Simulation summary

Within r2SCAN meta-GGA, Ti2CuSi2 in C2/m, no. 12 is found to have a bulk modulus of 158 GPa.
CaRuGe in P4/nmm, no. 129 was studied in r2SCAN meta-GGA, where its shear modulus equals 42.3 GPa, its Young's modulus equals 106 GPa, its Poisson ratio equals 0.25, its density equals 5.74 g/cm³, its hydrostatic bulk modulus equals 67.6 GPa and its universal anisotropy index equals 0.83.
Na2AgCuF6 in P21/c, no. 14 was studied in r2SCAN meta-GGA, where its electron mass (along a) equals 1.4 m_e and its electron mass (normal to the ab plane) equals 11 m_e.
LiBaHoTe3 in Cmcm was studied in r2SCAN+rVV10, where its electrons per atom (filled shells, Ba 5p) equals 6.0, its band centre from the valence band top (filled shells, Ba 5p) equals -13.22 eV, its electrons per atom (filled shells, Ho 5d) equals 1.9, its electrons per atom (filled shells, Te 5s) equals 1.8, its band centre from the valence band top (filled shells, Te 5s) equals -10.26 eV and its electrons per atom (filled shells, Te 5p) equals 5.0.
C18H38Cl4CrO4Zn2 in P-1, no. 2 was studied in r2SCAN+rVV10, where its elastic constant (C11) equals 22.8 GPa, its elastic constant (C12) equals 10.0 GPa, its elastic constant (C13) equals 6.7 GPa, its elastic constant (C22) equals 22.9 GPa, its elastic constant (C23) equals 6.8 GPa and its elastic constant (C33) equals 23.7 GPa.
Within HSE06 hybrid DFT, C14H16O in P-1, no. 2 is found to have a calculated least direct gap of 4.36 eV and a calculated band gap with spin-orbit coupling of 4.36 eV.
Within r2SCAN meta-GGA, Sc2IrPdGa4 in Amm2, no. 38 is found to have a formation energy of -0.8 eV per atom.
NaBi3O4I2 in Amm2, no. 38 was studied in r2SCAN shifted to the HSE06 gap + spin-orbit coupling, where its refractive index at 589 nm (along a) equals 2.79, its refractive index at 589 nm (along b) equals 2.81 and its refractive index at 589 nm (along c) equals 2.51.
Within HSE06 hybrid DFT, PaSeBr in Pmmn, no. 59 is found to have a calculated band gap of 0.1 eV.
Rh2PtAl3 in P4/mmm was studied in r2SCAN meta-GGA, where its formation energy equals -1.1 eV per atom.
C31H41ClCuN5O in P1 was studied in r2SCAN+rVV10, where its mean electron effective mass equals 28.00 electron masses.
Ba2Au4AlGe3 in P-4m2, no. 115 was studied in r2SCAN meta-GGA, where its electrons per atom (filled shells, Ge 4s) equals 1.7, its band centre from the Fermi level (filled shells, Ge 4s) equals -8.37 eV, its electrons per atom (filled shells, Ge 4p) equals 3.2 and its band centre from the Fermi level (filled shells, Ge 4p) equals -2.96 eV.
Within r2SCAN+U+rVV10, SnVI4 in C2/m, no. 12 is found to have a Curie temperature of 7.2 K, a mean field temperature of 28 K, a Curie Weiss temperature of 28 K and a magnon bandwidth of 9.8 meV.
Mg15Ti in P-6m2, no. 187 was studied in r2SCAN meta-GGA, where its calculated band gap equals 0.0 eV.
CaZnAsF in P4/nmm, no. 129 was studied in r2SCAN meta-GGA, where its hole mass (in the ab plane) equals 0.31 m_e.
Within r2SCAN meta-GGA, Ag2CdTiS4 in I-42m, no. 121 is found to have a mean Bader basin volume (Ag) of 21.9 Å³, a mean Bader basin volume (Cd) of 20.2 Å³, a mean Bader basin volume (Ti) of 10.6 Å³ and a mean Bader basin volume (S) of 27.9 Å³.
Na4La3CeS8 in R-3m was studied in r2SCAN+rVV10 shifted to the HSE06 gap, where its refractive index at long wavelengths equals 2.06, its electronic permittivity equals 4.26, its refractive index at 589 nm equals 2.12, its birefringence at long wavelengths equals 0.100, its birefringence at 589 nm equals 0.112 and its Abbe number equals 26.
Within r2SCAN meta-GGA, Ba2AlTe3O12 in R-3m, no. 166 is found to have a unscreened plasma energy of free electrons of 2.09 eV, a lowest plasmon of 1.11 eV, an interband onset of 0.67 eV, a width of clear window above plasmon of 3.17 eV, a sunlight absorbed by an opaque piece of 85 % and a daylight through a 10 nm film of 98 %.
Sr4Au2O in I4/mmm, no. 139 was studied in r2SCAN meta-GGA, where its absorption of a small sphere in water (400 to 700 nm) equals 51 μm²/μm³ and its absorption of a small sphere in water (700 to 1350 nm) equals 8.3 μm²/μm³.
Within r2SCAN meta-GGA, Zn3Ga4Al in R-3m is found to have a reflectance (450 nm) of 89 %, a reflectance (550 nm) of 87 %, a reflectance (633 nm) of 86 % and a reflectance (650 nm) of 86 %.
Li7CuSi2 in Pnma, no. 62 was studied in HSE06 hybrid DFT, where its calculated band gap equals 0.0 eV.
Within r2SCAN meta-GGA, BaHfOS2 in P4/mmm, no. 123 is found to have an elastic constant (C11) of 186 GPa, an elastic constant (C12) of 35.6 GPa, an elastic constant (C13) of 47.1 GPa, an elastic constant (C33) of 294 GPa, an elastic constant (C44) of 58.8 GPa and an elastic constant (C66) of 40.5 GPa.
Within r2SCAN meta-GGA, SrCu6Si4 in P-6m2 is found to have a formation energy of -0.1 eV per atom.
Within r2SCAN+U, Li4FeRuO6 in C2, no. 5 is found to have a distance to the next valence band of its spin of 0.00 eV.